Compound  Symmetry  System  Method  Calculated band gap [eV]  experimental value
La4Sc  I4/mmm  -  DFT-HSE06  0.0  -
Hf2AlB6  -  (10-10) film, about 9 Å thick ({11-20} on the underlying hexagonal axes), with Nb for the outermost Hf  DFT-HSE06  0.0  -
NbSiC2  Pmn2_1  -  DFT-HSE06  0.0  -
Ni3Rh2  -  (0001)-oriented slab, slab thickness ca. 10 Å, Miller indices {111} in the underlying cubic lattice, Co substitution at the outermost Ni positions  DFT-HSE06  0.0  -
Al7Ag3  C2/m  -  DFT-HSE06  0.0  -
(010) Bi5Y6Te surface  C2/m  film thickness 13.2 Å  HISS  0.0  -
(10-11) Pt2PdSb2 surface  R-3m  film thickness 10.3 Å  DFT-HSE06  0.0  -
Sr5MgIn4  -  (110) film, about 9 Å thick  MS1  0.0  -
TaNbInC  P-6m2  (11-20) surface, 4.7 Å film  SG4  0.0  -
As2O3  C2  -  DD-RSH-CAM  5.7  As2O3 (phase not stated): band gap = 4.0 eV (approximate value)
(100) PbFCl-type NdSF surface  -  film thickness 9.7 Å  DFT-PBEsol  0.2  bulk NdSF (tetragonal, PbFCl type, P4/nmm): optical gap = 2.6 eV (diffuse reflectance)
(110) Al2RhIr surface  Fm-3m  film thickness 10.5 Å  DFT-HSE06  0.0  -
(100) NbRb2O3F surface  I4mm  film thickness 4.0 Å  DFT-HSE06  4.6  -
(100) Li2RbF3 surface  I4/mmm  film thickness 3.8 Å  DFT-HSE06  7.5  -
AlTaZrC  P6_3mc  -  DFT-HSE06  0.0  -
MgZn2Al2  I4/mmm  (100) surface, 9.7 Å film  HSEsol  0.0  -
AlAsSiS  P3m1  2D form, 3-layer  MS-PBEl  0.6  -
TaTiP2  Pc  -  vdW-DF-C09  0.0  -
BaCuZn2  R-3m  (11-20) surface, 6.4 Å film  r2SCAN+SOC  0.0  -
PdAu2  R-3m  (11-20) surface, 7.1 Å film  DFT-HSE06  0.0  -
Sc4TiAs5  -  (100) film, about 8 Å thick ({310} on the underlying cubic axes), with Hf for the outermost Sc  HSE12s  0.0  -
(11-20) Cu7Pd2 surface  P-31m  film thickness 4.5 Å  DFT (LDA)  0.0  -
(001) Al2PtBa surface  Cmcm  film thickness 14.6 Å  DFT-HSE06  0.0  -
Ba4Hg2AsP3  Cm  -  MS1  0.6  -
TiV5  C2/m  (110) surface, 3.6 Å film  HSEsol  0.0  -
(001) MnCr5Ta6 surface  Immm  film thickness 13.0 Å  HISS  0.0  -
(100) AlIrMo surface  Imma  film thickness 13.7 Å  DFT-HSE06  0.0  -
Cs3PtO4  I4/mmm  (100) surface, 6.7 Å film  DFT-HSE06  0.0  -
Al2AuAgSc2  P3  -  AM05  0.0  -
AlSCl  P3m1  2D form, 2-layer  vdW-DF-C09  2.0  -
(110) RhMnZr2 surface  P4/mmm  film thickness 6.8 Å  HISS  0.0  -
BiSF  P63mc  (11-20) surface, 4.0 Å film  HISS  3.6  -